Computed values

ordered Ge0.125Si0.875 (P-43m), temperature: 300 by DFT-HSE06 => κ_L along the highest-κ_L direction (BTE, HSE06, 300 K) 70.88 W/mK, mean lattice contribution to the thermal conductivity at 300 K with all elements monoisotopic (Boltzmann equation, HSE06) 78.97 W/mK, 4ph share of the total scattering rate of heat-carrying phonons at 300 K (HSE06 phonon BTE) 5.0 %, MFP below which phonons contribute 50% of κ_lat at 300 K (HSE06, BTE) 362.6 nm, κ_ph(300 K) along a from HSE06 Boltzmann transport calculations 70.88 W/mK, lattice thermal conductivity along the b axis at 300 K from the Boltzmann transport equation with HSE06 70.88 W/mK